We ran RPBE on the bcc Fe grain boundary (symmetric tilt, Σ19, GB plane (116), rotation axis [1-10]) (remark: the same calculation in r2SCAN missed its lab check) and found that its excess energy of the grain boundary per unit area is 1.447 J/m^2.
When an O atom (bonded to 1 Ga and 2 Zn at 1.79 to 1.96 Å) in amorphous InGaZnO4 (cooled at 270 K/ps) (defect-free, quenched sample 7) is calculated with DFT-r2SCAN (remark: such values missed their lab check; a learned potential made the glass), the oxygen-17 quadrupolar coupling C_Q is 5.53 MHz and the asymmetry parameter η of the electric field gradient tensor is 0.27.
We ran a mean-field microkinetic model on RPBE//rev-vdW-DF2 (worse than guessing on published processes) on thermal ALD of ruthenium films on the Ru(10-15) substrate by sequential exposures to [Ru(acac)3] and H₂O (doses: 10 Pa for 2 s then 100 Pa for 10 s, with 5 s purges, acac: acetylacetonate) (remark: this model missed its lab check; every site acts as a step edge in the model; the precursor already loosens a ligand as it lands; the model has no sink for the precursor's carbon, so any that stays limits growth; no sign that the precursor is stable) and found that its high-temperature end of the ALD window for a scan from 50 to 400 °C is 400 °C.
When one K atom on suspended single-layer h-BN with a 21.8° tilt GB made of 5-7 rings, B-B bonded (deposited from above, final relaxed position, 96 atoms in the periodic sheet) is calculated with r2SCAN+rVV10 (remark: the cell has a second, opposite boundary), the HOMO level, with the atom-side vacuum level as zero is -2.25 eV and the ε_LUMO relative to E_vac on the atom's side is -1.64 eV.
We ran ωB97M-V with measured sublimation enthalpies on the reaction Mo(CO)6(g) + 6 N2O(g) → Mo(s) + 6 CO2(g) + 6 N2(g) (remark: this method missed its lab check) and found that its heat of reaction at 298 K (ΔH) is -20.74 eV.
We ran LAK on r2SCAN geometries on an O atom (bonded to 1 In and 3 Zn; 3.79 Å from the defect) at an O vacancy (charge +2; the missing O was bonded to 2 In and 2 Zn; nearest metals In at 1.6 Å, Zn at 2.8 Å, In at 2.8 Å, Zn at 3.2 Å and Zn at 3.2 Å) in amorphous In-Zn-O with In:Zn = 1:3 (remark: such values missed their lab check; a learned potential made the glass; includes a lasting rearrangement of the glass) and found that its oxygen-17 quadrupolar coupling C_Q is -1.56 MHz.
When a Zn atom (bonded to 5 O; 3.36 Å from the defect) at interstitial H (charge -1; as H on metal; nearest metals In at 1.7 Å, Ga at 2.5 Å, Ga at 2.6 Å, Ga at 3.3 Å and Ga at 3.3 Å) in amorphous In-Ga-Zn oxide (In:Ga:Zn = 2:2:1) is calculated with HSE06 on r2SCAN geometries (remark: such values missed their lab check; a learned potential made the glass; the structure isn't a minimum in HSE06; usually not the lowest form at this charge), the C_Q(⁶⁷Zn) is 8.8 MHz.
We ran HSE06 + one-dimensional multiphonon theory on Ga-site Fe (Fe_Ga) in GaN (total magnetization (μB): 5 for q = 0, 4 for q = -1) (remark: this level is far from its measurements; other routes probably dominate; such values missed their lab check badly, and real capture can be far faster) and found that its σn(T = 300 K) for direct multiphonon capture of an electron at a defect of charge 0 is 4.2e-20 cm², its σn(T = 150 K) for direct multiphonon capture of an electron at a defect of charge 0 is 6.3e-20 cm², its σn(T = 450 K) for direct multiphonon capture of an electron at a defect of charge 0 is 3.2e-20 cm², its direct multiphonon electron capture coefficient at room temperature for the defect in charge state 0 is 1.1e-12 cm³/s and its apparent activation energy for thermally activated electron capture, from σn(T) near 300 K, capture at charge 0 is -0.02 eV.
When the first transition state in the aqueous cleavage of the Si-O bond of Si(OH)3-OSiH3 (a cluster model of SiO2) by two HF (3 further explicit waters, etchant at 1 mol/L, its parts already together, associative path; at this point: Si-F forms and H transfer) is calculated with ωB97M-V/SMD//B3LYP-D4, the bond order (Wiberg) of the Si–O linkage to the departing fragment is 0.62, the IAO atomic charge at the Si centre is 1.91 e, the IAO partial charge of the leaving oxygen atom is -1.02 e and the Si-F Wiberg bond order (forming bond) is 0.23.
When an O atom (bonded to 4 In; 3.18 Å from the defect) at interstitial H (charge -1; as a hydroxyl; nearest metals In at 2.4 Å, In at 2.5 Å, In at 2.6 Å, In at 2.9 Å and In at 3.1 Å) in amorphous phase of In-Ga-Zn-O with 10:1:1 cation stoichiometry is calculated with LAK on r2SCAN geometries (remark: such values missed their lab check; a learned potential made the glass; it may ionize in a larger cell; metals trap two of the electrons, and in HSE06 such forms are almost never as stable as charge +1), the oxygen-17 quadrupolar coupling C_Q is 2.23 MHz.
When ZrO₂:Sn (Pca2₁, Sn on 12.5% of cation sites) (stress-free, one Zr₂₈Sn₄O₆₄ SQS, monodomain, 1 = long axis, 3 = polarization direction with fluorite as the nonpolar reference) is calculated with DFT-HSE06 (remark: not checked against measurements), the piezoelectric coefficient e33 is -2.27 C/m2, the piezoelectric coefficient e31 is -3.67 C/m2, the piezoelectric coefficient e32 is -2.34 C/m2, the piezoelectric coefficient e15 is -0.53 C/m2 and the piezoelectric coefficient e24 is 0.48 C/m2.
We ran DFT-HSE06 on interstitial Ir in 4H-SiC in P63mc (in its lowest form at each charge) (remark: not checked against measurements) and found that its E_f(strained) − E_f(unstrained) for q = -1 at EF = E_VBM, hydrostatic ΔV/V0 = -1.5% is 441 meV, its E_f(strained) − E_f(unstrained) for q = -1 at EF = E_VBM, hydrostatic ΔV/V0 = +1.5% is -425 meV, its ΔE_form (-2% biaxial strain, (001) plane, q = -1, EF at VBM) is 656 meV, its ΔE_form (+2% biaxial strain, (001) plane, q = -1, EF at VBM) is -1035 meV, its formation energy at -1% strain under [100] uniaxial stress relative to the unstrained crystal, charge state -1, energetically most favourable orientation, Fermi level at the valence band maximum is 59 meV and its formation energy at +1% strain under [100] uniaxial stress relative to the unstrained crystal, charge state -1, energetically most favourable orientation, Fermi level at the valence band maximum is -232 meV.
We ran TASK on a Si dangling bond (three Si back bonds) near the interface of HfO₂/SiO₂/Si(001) (in the silicon, 0.6 Å away from interface 1 with SiO₂, top (001) face) (remark: one site in one model; one charge is only metastable; the same calculation in HSE06 failed its lab check) and found that its Et − Ev (+1/0), Si is -0.33 eV.
We ran r2SCAN+rVV10 on atomic H adsorbed on Cu(100), with half a layer of Cl in fourfold hollows (c(2×2)) (coverage 0.99 per nm²) and found that its shortest adsorbate–surface H–Cu distance is 1.81 Å.
We ran r2SCAN-D4//ωB97X-D3(BJ) on the gas-phase ion-pair formation e⁻ + Sn(iPr) → Sn⁻ + iPr⁺ + e⁻ (remark: not checked against measurements) and found that its thermodynamic threshold energy at 0 K is 7.74 eV.
When a coherent epitaxial Rh layer on the clean TiN(111) surface with Ti as the outermost substrate layer is calculated with RPBE (remark: the same calculation in r2SCAN+rVV10 missed its lab check on wetting; the slab's magnetism may be an artefact), the energy change per atom on transferring metal from its unstrained bulk to monolayer 1 (negative when it wets) is -1.01 eV, the energy cost per atom of growing monolayer 2 from strain-free bulk metal is 0.73 eV, the energy cost per atom of growing monolayer 3 from strain-free bulk metal is 0.22 eV, the difference in surface energy between the 1 ML-covered and clean substrate, film atoms referenced to the bulk metal is -2.10 J/m^2 and the adsorption energy per atom of the first monolayer, free-atom reference (positive = exothermic) is 6.00 eV.